With r2SCAN ΔSCF on r2SCAN+rVV10 geometries, we obtain for a surface Mo atom (bonded to 10 Mo, and to Hf of the adsorbate; 0.1 Å below the adsorbate-free surface's top heavy atom) beside intact adsorbed HfF4 on adsorbate-free Mo (110) facet (0.89 nm⁻² coverage) (remark: its lab check passed, but had no case like this) a Mo 3d5/2 binding energy (referenced to the Fermi level, calibrated to one measured line) of 227.39 eV, a XPS chemical shift of Mo 3d5/2 from the substrate component of -0.51 eV, a Mo 3d5/2 CLS in the initial-state approximation, relative to the substrate peak of -0.49 eV and a final-state contribution to the Mo 3d5/2 core-level shift relative to the substrate peak of -0.02 eV.